Computed values

[transition-state theory on ωB97M-V//r2SCAN+rVV10] amorphous SiO2 surface with an OH density of 4.1 nm⁻², reaction O-H* + InCp → O-In* + CpH (InCp = (cyclopentadienyl)indium) at a full inhibitor layer of (dimethylamino)trimethylsilane (bound by SiMe3(NMe2) + H* → SiC3H9* + C2H7N; 2.8 per nm²), lateral cell area 1.45 nm², under 10 Pa of gas (remark: not checked against measurements; one patch of a glass that a learned potential made; the slab has a lower form; with estimated vibrations): Arrhenius activation energy Ea with the adsorbed state as initial state, T = 250 °C = 1.51 eV, log10 of the surface reaction rate constant relative to the adsorbed state, k in s⁻¹, T = 250 °C = -1.5, log10 of the reverse rate constant in s⁻¹ at 250 °C = -0.1, log10 of the fraction of impinging molecules that react at 250 °C = -13.6